Simulation summary

## In7Ge5 in Pmm2
vdW-DF3-opt1 results
remark: doubtful: it includes the strain energy of another functional's geometry
E$_{form}$: 0.13 eV/atom

## Li-Pd-Ga-Al compound Li$_3$PdGa$_2$Al$_3$ in No. 189
PBEsol results
E$_{form}$: -0.41 eV/atom

## Cr-Ir compound CrIr$_3$ in No. 221
HSE06 results
remark: doubtful: it includes the strain energy of another functional's geometry
E$_{form}$: -0.21 eV/atom

## FeS (iron sulfide) in No. 194
vdW-DF2 results
E$_{form}$: -0.26 eV/atom
lab value: FeS (phase not stated): formation enthalpy = -95.06 kJ/mol, or -0.4926 eV/atom (298 K)

## Cr-Rh-Au compound CrRh$_6$Au in No. 123
SevenNet-l3i5 (machine-learned potential) results
E$_{form}$: -0.03 eV/atom

## Sr$_2$Zr$_2$N$_5$ (strontium zirconium nitride) in No. 123
MACE-MPA-0 (machine-learned potential) results
E$_{form}$: -0.77 eV/atom

## Hf-Ni compound HfNi$_8$ in No. 139
MACE-MPA-0 (machine-learned potential) results
E$_{form}$: -0.19 eV/atom

## CrTiNbN$_3$ (chromium titanium niobium nitride) in No. 156
PBEsol results
E$_{form}$: -1.24 eV/atom

## ordered MgGeP$_{1.5}$As$_{0.5}$ in No. 38, ordering with P1 symmetry, 50% of pairs unlike
r2SCAN results
E$_{form}$: -0.27 eV/atom

## Ta-Ag compound TaAg in No. 221
PBEsol results
E$_{form}$: 0.59 eV/atom

## SbGa$_3$P$_4$ in No. 156
MS2 results
remark: doubtful: it includes the strain energy of another functional's geometry
E$_{form}$: -0.12 eV/atom

## ordered MgZnHf$_{0.5}$Ti$_{0.5}$Ir in No. 115
r2SCAN+SOC results
E$_{form}$: -0.52 eV/atom

## CAsF5N2OTe2 in P21/c
r2SCAN+rVV10 results
E$_{form}$: -1.09 eV/atom

## LiPd$_2$VO$_4$ (lithium palladium vanadium oxide) in No. 129
PBE+U results
E$_{form}$: -1.50 eV/atom

## Pt$_4$In$_3$Ge (platinum indium germanide) in No. 139
HSE06 results
E$_{form}$: -0.45 eV/atom

## ZrSiC$_2$ in No. 115
vdW-DF2 results
E$_{form}$: -0.06 eV/atom

## Cu$_3$Co$_4$Si (copper cobalt silicide) in No. 139
r2SCAN-L results
remark: doubtful: it relaxed to a cell whose proportions differ from the given one's by over 8%
E$_{form}$: 0.07 eV/atom

## TaLaN$_2$O in No. 69, initial structure: Fmmm
MACE-MPA-0 (machine-learned potential) results
E$_{form}$: -2.04 eV/atom

## La-Au compound LaAu in No. 62
AM05 results
remark: doubtful: it includes the strain energy of another functional's geometry
E$_{form}$: -0.76 eV/atom

## Mo-Ni-Ga compound MoNi$_2$Ga in No. 123
PET-OMat-S (machine-learned potential) results
E$_{form}$: -0.19 eV/atom

## HgGeBi2 in I-42d
OFR2 results
remark: doubtful: it includes the strain energy of another functional's geometry
E$_{form}$: 0.20 eV/atom

## Fe-Co-Pt compound FeCoPt$_5$ in No. 160
optPBE-vdW results
remark: doubtful: it includes the strain energy of another functional's geometry
E$_{form}$: -0.08 eV/atom

## Hf-Zr-Hg compound HfZr$_2$Hg$_3$ in No. 139
r2SCAN results
E$_{form}$: -0.15 eV/atom

## Zr-Nb-Fe compound ZrNb$_3$Fe in No. 160
r2SCAN results
E$_{form}$: 0.19 eV/atom